| crystal | symmetry | system | theory | remark | formation energy E_f [eV] |
|---|---|---|---|---|---|
| Ca2 S4 Sn1 | Pbam, no. 55 | neutral H_i, 28 atoms per supercell, pure elements as reference | LAK | doubtful: it includes the strain energy of another functional's geometry | 0.94 |
| Ge4 Si3 Sn5 | Cm, no. 8 | neutral Si_Sn (next to 1 Ge, 1 Si and 2 Sn), 36 atoms per supercell, pure elements as reference | r2SCAN | - | -0.34 |
| Au3 In4 Sb2 | P3m1, no. 156 | neutral V_Au (next to 7 In and 1 Sb), 36 atoms per supercell, pure elements as reference | PET-OMAD-S (machine-learned potential) | - | 0.90 |
| B1 Ga4 In2 P7 | Cm, no. 8 | neutral V_P (site 5 of 7), 28 atoms per supercell, pure elements as reference | PBEsol | doubtful: it relaxed to a cell whose proportions differ from the given one's by over 8% | 1.73 |